{"compound": "(101) surface of α-cristobalite SiO₂ with 4.9 Q³ silanols per nm²", "system": "reaction O-AlMeCl* + H2O2 → O-AlCl(OOH)* + CH4 (co-reactant's ligand exchange; following O-H* + AlMe2Cl → O-AlMeCl* + CH4; the grafted Al is bonded to one O and one OH of the surface), in-plane supercell area of 1.63 nm²", "method": "HSE06-D3(BJ)//r²SCAN+rVV10", "calculated band gap of the thin slab before the reaction step (surface states included) [eV]": 6.39, "highest occupied level of the slab relative to the vacuum level before the reaction [eV]": -7.99, "E_LUMO − E_vac of the slab before reaction [eV]": -1.60, "calculated thin-slab band gap with surface states for the product surface after any gaseous product has desorbed [eV]": 7.00, "vacuum-aligned highest occupied eigenvalue of the slab in the final state without any gas-phase product [eV]": -8.57, "lowest unoccupied orbital energy of the slab on the vacuum scale after the step, once any gaseous product has left [eV]": -1.57}
{"compound": "bare Co(0001)", "system": "surface Co atom (bonded to 9 Co, and to O of the adsorbate; 0.2 Å above the adsorbate-free surface's top heavy atom) beside intact adsorbed MeSO3H, coverage 1.19 per nm²", "method": "PBEsol ΔSCF on r²SCAN+rVV10 geometries", "remark": "its lab check passed, but had no case like this; its calibration, in a metal, may not carry over; at best metastable, as a reacted form is lower; about the mean of a spin-split line", "Co 2p3/2 binding energy (referenced to the Fermi level, calibrated to one measured line) [eV]": 778.19}
{"compound": "rutile SnO2", "space_group": "P42/mnm", "system": "Mn on Sn's site, charge 0, spin 3/2, about D2h symmetry, nucleus: Mn with 6 O at 1.94 to 1.96 Å, part of the defect and with the most spin", "method": "r²SCAN on HSE06 geometries", "remark": "not checked against measurements", "⁵⁵Mn NQCC (eQV_zz/h) [MHz]": -7.61}
{"compound": "fluorinated monoclinic HfO2(-111), with 18.3 F per nm², after adding 6.1 HF per nm²", "system": "one impact of a neutral 50 eV Ar atom, normal incidence (θ = 0°), target point 0.1 Å from the highest Hf atom, passing 1.11 Å from F 1.6 Å above the top and 1.72 Å from F 1.2 Å above the top, slab held at 0 K, depth below the uppermost host atom (negative values above it)", "method": "r²SCAN molecular dynamics", "remark": "one trajectory, not a mean", "depth of the impinging particle after 27.4 fs of simulation time [Å]": -1.42, "depth of the impinging particle after 37.3 fs of simulation time [Å]": -1.88, "depth of the impinging particle after 46 fs of simulation time [Å]": -2.44, "depth of the impinging particle after 54.6 fs of simulation time [Å]": -3.00, "depth of the impinging particle after 62.9 fs of simulation time [Å]": -3.55}
{"compound": "antipolar orthorhombic (Pbca) HfO₂ doped with 6.25 cat.% Mg, charge-compensated by oxygen vacancies on 3.12% of the O sites", "system": "in-plane lattice fixed to the polar phase's (001) plane at -2% biaxial strain, most stable orientation of this phase, one Hf₃₀Mg₂O₆₂ special quasirandom structure", "method": "r²SCAN", "remark": "not checked against measurements", "shortest pseudocubic lattice parameter [Å]": 4.934, "intermediate axis length of the pseudocubic unit cell [Å]": 5.116, "longest pseudocubic lattice constant [Å]": 5.221}
{"compound": "wurtzite GaN", "space_group": "P63mc", "system": "interstitial Ir, charge 0, spin 1/2, about Cs symmetry, nucleus: Ga with 4 N at 1.91 to 1.96 Å, 4.28 Å from the atom with the most spin", "method": "PBEsol on HSE06 geometries", "remark": "the isotropic part lacks core polarization", "isotropic hf interaction constant a of ⁶⁹Ga [MHz]": -8.33, "⁶⁹Ga anisotropic hyperfine parameter b (A∥ = a + 2b) [MHz]": -0.45}
{"compound": "PtF₃ adsorbed on Si-terminated PtSi(011) (b < a < c) precovered with 12.7 Pt nm⁻²", "system": "in-plane cell area 1.58 nm²", "method": "optB88-vdW//rev-vdW-DF2", "remark": "the same calculation in rev-vdW-DF2 missed its lab check on clean surfaces; the surface itself rearranges; a bond is so stretched that an adsorbate may be little more than its pieces; the layer rearranges into a lower form than its reference; an adsorbed state may be short-lived; the layer has a lower arrangement that the search missed; the layer is metastable", "ΔE_ads (negative for stable adsorption) [eV]": -4.03}
{"compound": "H₂O on Ru(0001) with 1.3 hfac nm⁻² preadsorbed", "system": "1.59 nm² cell, hfac: hexafluoroacetylacetonate", "method": "rev-vdW-DF2", "d_min(O–Ru), adsorbate O to surface Ru [Å]": 2.19, "O-H bond length of the adsorbed species [Å]": 0.99}
{"compound": "CH3CH2OH adsorbed on Mo(110) precovered with 10.7 CO per nm²", "system": "1.12 nm² cell", "method": "r²SCAN+rVV10//rev-vdW-DF2", "remark": "the same calculation in rev-vdW-DF2 missed its lab check on clean surfaces", "ΔE_ads (negative for stable adsorption) [eV]": -0.72, "adsorption energy relative to that on the clean surface (positive = destabilized) [eV]": 0.35}
{"compound": "added Ge atom in a-SiBCN (8% H)", "system": "charge: 0, configurational average over supercells", "method": "r²SCAN+rVV10 on r²SCAN geometries", "remark": "not checked against measurements; the glass is a bond-switching model; the guest binds to a flaw of the glass in some cells; a lower path may be missing", "ΔE‡ for 10 Å migration from the lowest-energy site [eV]": 2.74}
{"compound": "a-GaZnO (Ga:Zn = 1:1)", "system": "Ga atom (bonded to 4 O; 3.67 Å from the defect) at an O vacancy holding two H (charge 0; as two H on metals; the missing O was bonded to 2 Ga and 1 Zn; nearest metals Ga at 1.7 Å, Ga at 2.9 Å, Ga at 3.1 Å, Zn at 3.6 Å and Ga at 3.7 Å)", "method": "HSE06 on r²SCAN geometries", "remark": "such values missed their lab check; a learned potential made the glass; includes a lasting rearrangement of the glass", "nuclear quadrupole coupling constant C_Q of ⁷¹Ga [MHz]": -9.3}
{"compound": "hydroxylated wurtzite ZnO(0001), with 5.6 bridging OH per nm²", "system": "reaction O-ZnCl* + H2O → O-Zn(OH)* + HCl (co-reactant's ligand exchange; following O-H* + ZnCl2 → O-ZnCl* + HCl; the grafted Zn is bonded to one O and one OH of the surface), in-plane supercell area of 1.08 nm²", "method": "rev-vdW-DF2//r²SCAN+rVV10", "remark": "not checked against measurements; other bonds change too; the polar slab has an unscreened field; the reference surface relaxed to a lower form; the surface rearranged as it relaxed", "E_rxn (non-interacting reactants to non-interacting products) [eV]": 0.93}